DFT results

Formula  Space group  Case  Method  Remark  Result
one Al atom on free-standing monolayer 1T-PtSe2 with one Se vacancy in the upper face  -  -  RPBE on r2SCAN+rVV10 geometries  the same calculation in r2SCAN+rVV10 missed its lab check; may not be converged  E$_{ads}$ at the most favorable site, referenced to the isolated atom, positive for binding 3.66 eV; saddle-point energy for passing through, measured from the free-atom limit -1.47 eV; most favorable site energy, adatom on the perfect sheet as reference -2.21 eV; E$_{TS}$ for penetration vs. adatom on the pristine sheet -0.03 eV
low-density amorphous structure of InGaZnO$_{4}$ at 5.53 grams per cubic centimetre  -  Ga atom (bonded to 4 O at 1.82 to 1.87 Å) (the lower in coupling of 2 such), defect-free quenched configuration #8  HSE06 on r2SCAN geometries  such values missed their lab check; a learned potential made the glass  ⁷¹Ga quadrupole coupling constant (C_Q) -10.6 MHz
GaSb  F-43m  intrinsic SF on (111)  r2SCAN  -  planar fault energy 48.8 mJ/m²; unrelaxed fault energy 50.2 mJ/m²
Sb in place of one Si atom 1.4 Å below the Si-terminated MnP-type RhSi(011) surface  -  axes b < a < c, Sb relaxes off the site  rev-vdW-DF2  this method missed its lab check on pure metals  E$_{form}$(Sb_Si) with respect to SbH$_{3}$(g) − 3/2 H$_{2}$(g) and solid Si -0.46 eV; seg. energy (ref. like site at depth 4.2 Å, negative favors this site) -0.35 eV
the reaction CH* → C* + H* on N/Ti-terminated TiN(100)  -  -  RPBE//rev-vdW-DF2  -  E$_{a}$ from the adsorbed reactant 1.51 eV
amorphous In-Ga-Zn oxide (In:Ga:Zn = 5:1:6)  -  O atom (bonded to 3 In and 1 Zn at 2.12 to 2.19 Å), defect-free, quenched sample 2  r2SCAN with semicore states  such values missed their lab check; a learned potential made the glass; the sign means little, as η is near 1  C_Q (e²qQ/h) of ¹⁷O -3.43 MHz
wurtzite Al$_{0.67}$Sc$_{0.33}$N co-doped with Ca (8.33% of cation sites) and Si (8.33% of cation sites)  -  no applied stress, one SQS realization with cell contents Al$_{24}$Sc$_{16}$Si$_{4}$Ca$_{4}$N$_{48}$  HSE06  -  longitudinal bulk acoustic wave velocity along the c axis, open circuit 8.49 km s⁻¹
CaPtSi  Pnma  relaxed using the r2SCAN functional, b the shortest axis and c the longest  HSE06  -  average carrier speed at the Fermi level 6.78 ×10⁵ m/s
gas-phase dissociation BCl3(PMe3)⁺ (in loosely held pieces) → BCl2(PMe3)⁺ + Cl  -  -  ωB97M-V//ωB97X-D3(BJ)  not checked against measurements  E$_{diss}$ at 0 K 1.24 eV
Hf$_{0.5}$Zr$_{0.5}$O$_{2}$ in the polar orthorhombic Pca2_1 structure with Gd replacing 6.25% and Si replacing 3.12% of the cations, charge-balanced by vacancies on 1.56% of the O sites  -  no applied stress, one SQS realization with cell contents Zr$_{15}$Hf$_{14}$Gd$_{2}$SiO$_{63}$  PBEsol  not checked against measurements; 4f levels left out  calculated E$_{g}$ (counting any defect levels) 3.67 eV
gas-phase reaction Si(CH3)3(OCH3) + Si(OH)(OSiH3)3 → Si(OH)(CH3)3 + Si(OCH3)(OSiH3)3  -  second reactant: a molecular model of a lone silanol; surface modeled: silica  ωB97M-V//ωB97X-D3(BJ)  -  Eckart κ(T) for the highest transition state at T = 100 °C 1; Eckart κ(T) for the highest transition state at T = 200 °C 1; Eckart κ(T) for the highest transition state at T = 300 °C 1; Eckart κ(T) for the highest transition state at T = 400 °C 1
the gas-phase reaction WF3 → WF2 + F  -  -  a collision-limit estimate on r2SCAN-D4//PBE0-D3(BJ) with Lindemann falloff  not checked against measurements; the program warned about an electronic state; spin-orbit coupling is treated only roughly; a ground state's spin is unsure  log10 of the upper limit to the rate constant in s⁻¹ at 300 °C in 100 Pa of N$_{2}$ -38.0
Si  -  substitutional Ge impurity paired with a lattice vacancy, charge -1, spin 3/2, about C3v symmetry, nucleus: Si with 4 Si at 2.36 to 2.37 Å, 3.94 Å from the atom with the most spin, mean of 6 alike  HSE06  the ground state is unsure; the isotropic part lacks core polarization  eigenvalue of A(²⁹Si) closest to zero -7.11 MHz; intermediate-magnitude principal value of the ²⁹Si hyperfine tensor -7.31 MHz; silicon-29 hyperfine interaction along the principal axis of strongest coupling -11.4 MHz
Bi2Ta3S6  P63/mcm  r2SCAN structure  r2SCAN+SOC + Boltzmann transport with a constant mean free path  the same calculation in r2SCAN missed its lab check  n$_{H}$(295 K) from the magnitude of the mean Hall coefficient 0.468 ×10²² cm⁻³; Hall mobility per nanometre of carrier mean free path (T = 295 K) 3.18 cm²/Vs
wurtzite AlN co-doped with Be (12.5% of cation sites) and Zr (12.5% of cation sites)  -  no applied stress, one SQS realization with cell contents Al$_{36}$Be$_{6}$Zr$_{6}$N$_{48}$  HSE06  linear only in small fields  static dielectric tensor component ε$_{11}$ = ε$_{22}$ at constant strain (3 ∥ c) 9.67; c-axis static dielectric constant, strain-clamped 15.93
an O vacancy holding one H in amorphous In-Ga-Zn oxide (In:Ga:Zn = 4:1:1)  -  mean over 3 sites with 3 In + 1 Zn around the site  HSE06  a learned potential made the glass; not checked against measurements  ΔE$_{r}$ per H, empty vacancy (charge 0) + H$_{2}$(g) → filled vacancy (charge +1), Fermi level at the conduction-band minimum, negative = exothermic -0.56 eV; ΔE$_{r}$ per H, empty vacancy (charge +2) + H$_{2}$(g) → filled vacancy (charge +1), Fermi level at the conduction-band minimum, negative = exothermic -0.09 eV
freestanding (111)-oriented HfO$_{2}$ thin film 5 cation layers thick, cut from the ferroelectric orthorhombic Pca2_1 phase  -  polar axis: c, adsorbed HF: 1 per face, cell area: 45 Å²  r2SCAN+rVV10  not checked against measurements  effective coordination number CN_eff for cation plane 1, starting from the surface with positive polarization charge 5.9; effective coordination number CN_eff for cation plane 2, starting from the surface with positive polarization charge 6.7; effective coordination number CN_eff for cation plane 3, starting from the surface with positive polarization charge 6.6; effective coordination number CN_eff for cation plane 4, starting from the surface with positive polarization charge 6.5; effective coordination number CN_eff for cation plane 5, starting from the surface with positive polarization charge 6.0
wurtzite GaN with Lu on 16.7% of the cation sites  -  (0001) film at +3% biaxial strain, one quasi-random Ga40Lu8N48 cell  r2SCAN  not checked against measurements  a 3.371 Å; c-axis lattice parameter 5.122 Å
reaction Al(acac)(CH3)* → Al(acac)* + CH3* on Ni(111)  -  acac: acetylacetonate  harmonic transition-state theory on RPBE//rev-vdW-DF2  the barrier may be too low, as DFT didn't follow the whole path  log10 of the forward rate constant in s⁻¹ at 200 °C 2.4; log10 of the forward rate constant in s⁻¹ at 300 °C 4.1; log10 of the forward rate constant in s⁻¹ at 400 °C 5.3; log10 of the reverse rate constant in s⁻¹ at 300 °C, per site at unit coverages -2.6
polar orthorhombic (Pca21) HfO$_{2}$ with Mg on 3.12% of the cation sites and compensating vacancies on 1.56% of the O sites  -  epitaxially strained to the (111) plane of the polar phase at -3% biaxial strain, in its own lowest-energy orientation, single Hf$_{31}$MgO$_{63}$ SQS  r2SCAN+rVV10  -  unit-cell volume per cation site 32.01 Å³; average in-plane normal stress, (σ$_{1}$ + σ$_{2}$)/2, tension positive -13.0 GPa
atomic N adsorbed on Al/Sc-terminated Al3Sc(111)  -  -  RPBE//rev-vdW-DF2  the same calculation in rev-vdW-DF2 missed its lab check  formation energy with NH$_{3}$(g) and H$_{2}$(g) as reference states 0.10 eV
β-Si3N4(0001) with 6.0 NH2 and 6.0 NH per nm²  -  reaction N-H* + Si2H6 → N-SiH3* + SiH4 (first ligand exchange), 1.50 nm² cell  transition-state theory on RPBE//r2SCAN+rVV10  r2SCAN+rVV10 missed its lab check on barriers  log10 of the rate in s⁻¹ per unoccupied site for gas-phase reactant at 1 Torr crossing the barrier at 100 °C -21.8; log10 of the rate in s⁻¹ per unoccupied site for gas-phase reactant at 1 Torr crossing the barrier at 200 °C -16.9; log10 of the rate in s⁻¹ per unoccupied site for gas-phase reactant at 1 Torr crossing the barrier at 300 °C -13.6; log10 of the rate in s⁻¹ per unoccupied site for gas-phase reactant at 1 Torr crossing the barrier at 400 °C -11.3
gas-phase reaction BH2(tBu) → BH + isobutane  -  -  r2SCAN-D4//PBE0-D3(BJ)  not checked against measurements; the program warned about an electronic state  ΔrH(298 K) 365.6 kJ mol⁻¹
the gas-phase dissociative ionization e⁻ + TaF5(NH3) → TaF4(NH3) + F⁺ + 2 e⁻  -  -  r2SCAN-D4//ωB97X-D3(BJ)  not checked against measurements  thermodynamic threshold (T = 0 K) 23.95 eV